At the r2SCAN meta-GGA level, CoVTe2 (space group P-3m1) shows a formation energy per atom of -0.31 eV/atom.
According to r2SCAN meta-GGA, Sc17Co15 (space group Fm-3m) has a net magnetic moment μ of 0.09 μB per atom.
At the DFT (PBEsol) level, Ti10Hg2PbB16 (space group P3m1) shows a calculated band gap of 0.00 eV.
At the HSE06 hybrid DFT level, YAl3O6 (space group C2/c) shows a calculated lowest direct bandgap of 6.54 eV and a bandgap calculated with spin–orbit coupling (SOC) of 6.25 eV.
According to r²SCAN+rVV10, the (100) facet of In2(O2)F4 (space group C2/m) has an ionization potential (semilocal DFT) of 7.61 eV and an electron affinity χ from a semilocal functional of 5.28 eV.
Measurements on ScVO4 (I41/amd) find a density of 3600 kg/m³. According to r2SCAN meta-GGA, ScVO4 (space group Cmcm) has a density ρ of 3.40 g cm⁻³ and an atomisation energy per atom of 6.47 eV/atom.
According to r²SCAN+U, CuMg12Ni4ScO18 (space group P4/nmm) has a mean atomic volume of 9.5 Å^3/atom.
At the r²SCAN+U level, MnFe2VSb(PO4)6 (space group R3) shows an incompressibility of 59 GPa.
According to r2SCAN meta-GGA, PdAg3 (space group I4/mmm) has an incompressibility of 121 GPa.
At the r2SCAN meta-GGA level, Cu4Au4Te (space group P4/nmm) shows a calculated band gap of 0.00 eV.
At the an optimally tuned hybrid (PBE-based, with a spin-orbit correction) level, Ruddlesden-Popper Sr2TiO4 (space group I4/mmm) shows an offset of the lowest direct gap above the band gap, calculated with the optimally tuned hybrid of 0.16 eV.
At the DFT (PBEsol) level, LaInSb (space group P4/nmm) shows a density ρ of 6.65 g cm⁻³, an E_hull (compound itself excluded from the hull) of 46 meV/atom and a DOS at the Fermi level of 0.29 per eV per atom.